formula, symmetry, system, functional, remark, result
MoHfSe3Te, P3m1, +3.38% [11-20]/[0001] shear strain, r²SCAN+rVV10, -, electronic DOS in a window of about ±0.2 eV centered on the Fermi energy 0.282 states/eV per atom; strain energy 0.761 meV atom⁻¹; shear stress 0.278 GPa
WGeSi, Cmcm, ε_biax = +1% in the (010) plane, RPBE, doubtful, electronic DOS in a window of about ±0.2 eV centered on the Fermi energy 0.162 states/eV per atom
Ta2Sb, P6_3/mmc, -, GGA-PBEsol, -, electronic DOS in a window of about ±0.2 eV centered on the Fermi energy 0.768 states/eV per atom
Cu2La, P6/mmm, -, r²SCAN, -, electronic DOS in a window of about ±0.2 eV centered on the Fermi energy 0.598 states/eV per atom; average electron speed at the Fermi level 5.622 10⁵ m/s